| Crystal | Space group | Case | Theory | Remark | Surface energy [J/m2] |
|---|---|---|---|---|---|
| ScV₂B₆(101̄0) surface | No. 191 | thickness t = 4.5 Å | PBEsol | - | 4.39 |
| In3GaPAs3 | P3m1 | (11-20) surface, 10.5 Å film | LDA | doubtful: it includes the strain energy of another functional's geometry | 0.59 |
| GaAlP2 | R-3m | (11-20) surface, 7.7 Å film | r2SCAN | - | 1.00 |
| PtPd2Au | C2/m | (11-20) surface, 8.3 Å film | HSE06 | doubtful: it includes the strain energy of another functional's geometry | 1.54 |
| Pb4CdS5 | I4 | (110) surface, 19.4 Å film | r2SCAN | - | 0.27 |
| Sc₃Te₂S₂(110) surface | No. 12 | thickness t = 10.7 Å | PBEsol | - | 0.69 |
| Mg₃Y₂Cu(101̄0) surface | No. 194 | thickness t = 15.2 Å | SG4 | doubtful: it includes the strain energy of another functional's geometry | 1.02 |
| Cu₂GeS₂Se(010) surface | No. 44 | thickness t = 11.2 Å | r2SCAN+D3(BJ) | doubtful: it includes the strain energy of another functional's geometry | 0.59 |
| Ni₂AgAl₃(110) surface | No. 123 | thickness t = 10.2 Å | PBEsol | - | 1.52 |
| NiTi(001) surface | No. 11 | thickness t = 13.9 Å | HSE06 | doubtful: it includes the strain energy of another functional's geometry | 1.90 |
| Hf₄FeGa(101) surface | No. 124 | thickness t = 8.3 Å | PBEsol | - | 2.07 |
| YFeGe2 | R-3m | (11-20) surface, 6.0 Å film | HSE06 | not the ground state; doubtful: it includes the strain energy of another functional's geometry | 0.86 |
| Heusler DyPd₂In(110) surface | - | thickness t = 4.7 Å | SevenNet-0 (machine-learned potential) | - | 0.86 |
| Hf₂ZrIn₃(010) surface | No. 65 | thickness t = 6.6 Å | PBEsol | - | 1.53 |
| TiAg₂Al(110) surface | No. 123 | thickness t = 6.3 Å | r2SCAN | - | 1.30 |
| ordered Ba₀.₈Sr₀.₂Au(110) surface | No. 123 | thickness t = 11.0 Å | r2SCAN+rVV10 | doubtful: it includes the strain energy of another functional's geometry | 0.66 |